Sn2LaSe4 [Cmcm, no. 63]
functional: r²SCAN+rVV10
minimum tin–selenium bond distance d_min: 2.82 Å
minimum lanthanum–selenium bond distance d_min: 2.96 Å

LaAsS [Pnma]
functional: r2SCAN
NN As–As separation: 2.48 Å
minimum lanthanum–sulfur bond distance d_min: 2.92 Å

BiInAl2Se6 [C2/c]
functional: r²SCAN+rVV10
minimum aluminum–selenium bond distance d_min: 2.38 Å
minimum indium–selenium bond distance d_min: 2.68 Å
minimum bismuth–selenium bond distance d_min: 2.84 Å

InNi5Si [P4/mmm, no. 123]
functional: r2SCAN
minimum nickel–silicon bond distance d_min: 2.26 Å
minimum nickel–indium bond distance d_min: 2.62 Å

Pt3La2 [Fdd2, no. 43]
functional: r2SCAN
NN Pt–Pt separation: 2.76 Å
minimum lanthanum–platinum bond distance d_min: 2.95 Å

IrNiFe4 [P2_1/m, no. 11]
functional: r2SCAN
minimum iron–nickel bond distance d_min: 2.43 Å
NN Fe–Fe separation: 2.46 Å
minimum nickel–iridium bond distance d_min: 2.49 Å

PtZnY2O6 [P2_1/c, no. 14]
functional: r2SCAN
minimum platinum–oxygen bond distance d_min: 2.02 Å
minimum zinc–oxygen bond distance d_min: 2.06 Å
minimum yttrium–oxygen bond distance d_min: 2.24 Å

RbMn(PO4)2 [P-1]
functional: r²SCAN+U
minimum phosphorus–oxygen bond distance d_min: 1.50 Å
minimum manganese–oxygen bond distance d_min: 1.88 Å
minimum rubidium–oxygen bond distance d_min: 2.95 Å

AgLa2SbS5 [Cmc2_1, no. 36]
functional: r2SCAN
minimum silver–sulfur bond distance d_min: 2.49 Å
minimum antimony–sulfur bond distance d_min: 2.58 Å
minimum lanthanum–sulfur bond distance d_min: 2.94 Å

Nd2Pr2NBr2Cl3 [C2/m, no. 12]
functional: r²SCAN+rVV10
minimum praseodymium–nitrogen bond distance d_min: 2.47 Å
minimum neodymium–nitrogen bond distance d_min: 2.54 Å
minimum neodymium–chlorine bond distance d_min: 2.82 Å
minimum neodymium–bromine bond distance d_min: 3.01 Å

FeNbSi [P2_1/m, no. 11]
functional: r2SCAN
minimum iron–silicon bond distance d_min: 2.34 Å
minimum niobium–silicon bond distance d_min: 2.60 Å

CrAg2BaS4 [I222, no. 23]
functional: r2SCAN
minimum chromium–sulfur bond distance d_min: 2.20 Å
minimum silver–sulfur bond distance d_min: 2.46 Å
minimum barium–sulfur bond distance d_min: 3.29 Å

PtPdNiCr [I-4m2, no. 119]
functional: r2SCAN
minimum chromium–palladium bond distance d_min: 2.66 Å
minimum chromium–platinum bond distance d_min: 2.66 Å
minimum nickel–palladium bond distance d_min: 2.66 Å

C18H28N4O8 [P-1, no. 2]
functional: r²SCAN+rVV10
minimum hydrogen–nitrogen bond distance d_min: 1.04 Å
minimum carbon–hydrogen bond distance d_min: 1.07 Å
minimum hydrogen–oxygen bond distance d_min: 1.21 Å
minimum carbon–oxygen bond distance d_min: 1.24 Å
minimum carbon–nitrogen bond distance d_min: 1.34 Å

HfTaCN [R3m]
functional: r2SCAN
minimum tantalum–carbon bond distance d_min: 2.20 Å
minimum hafnium–carbon bond distance d_min: 2.25 Å
minimum tantalum–nitrogen bond distance d_min: 2.27 Å

Al2LiKCl8 [R-3, no. 148]
functional: r²SCAN+rVV10
minimum aluminum–chlorine bond distance d_min: 2.14 Å
minimum lithium–chlorine bond distance d_min: 2.59 Å
minimum potassium–chlorine bond distance d_min: 3.55 Å